{"formula": "cubic hafnium(IV) oxide", "xc": "GGA-PBE", "total-energy difference E − E_Pca21 [meV/atom]": 61.71}